Simulation summary

compound & space group & case & method & remark & result \\
\hline
Cd6S2Se3Te & P31m & (10-10) surface, 12.9 Å film & TM & - & E$_{vac}$ − E$_{VBM}$ 5.7 eV \\
BaAg$_2$VS$_4$ & I222 & - & PBEsol & - & unit cell dimension a 6.447 angstrom; lattice parameter b 6.988 angstrom; c lattice constant 7.940 angstrom; density ρ 4.941 g/cm³; average nearest-neighbor distance 2.393 angstrom; minimum interatomic distance 2.210 angstrom \\
SrMg$_8$Zn$_4$ & C2/m & neutral zinc antisite on the magnesium site (12-fold site), 26-atom supercell, referenced to the pure elements & HSE06 & doubtful: it includes the strain energy of another functional's geometry & energy of formation -0.2 eV \\
La$_3$Cu & Pnma & lutetium substitutional on lanthanum (15-fold site), substitution level 1/24 & r2SCAN & - & density of states within about 0.4 eV of the Fermi energy 1.165 states/eV per atom \\
Ba$_2$PtCuZn$_6$ & R-3m & - & HISS & - & density of states within about 0.4 eV of the Fermi energy 0.430 states/eV per atom \\
Sr2LaFeO6 & Fm-3m & - & PBEsol+SOC & not the ground state & magnetization M 0.3 μ_B/atom \\
Hf3Si2 & P4/mbm & In substituting for Si, 1 in 12 & HISS & - & density of states within about 0.4 eV of the Fermi energy 0.482 states/eV per atom \\
Nb$_2$VAu$_2$ & I4/mmm & - & r2SCAN+SOC & - & density of states within about 0.4 eV of the Fermi energy 0.705 states/eV per atom \\
Zr$_4$NbPd$_3$(110) slab & P4/mmm & thickness t = 9.6 Å & r2SCAN+D3(BJ) & - & vacuum work function 3.9 eV \\
ordered In$_{0.8}$Al$_{0.2}$As(100) slab & I-4 & thickness t = 4.7 Å & PBEsol & - & surface energy σ 0.9 J/m^2 \\
L12 FePd$_3$(311) slab & Pm-3m & thickness t = 3.5 Å & HSE03 & doubtful: the cells may be in different spin or electronic states, so their differences needn't come from the stated change & magnetization M 1.1 μ_B/atom \\
Co$_2$PdNi(11-20) slab & P-6m2 & thickness t = 5.1 Å & r2SCAN & - & surface energy σ 2.0 J/m^2 \\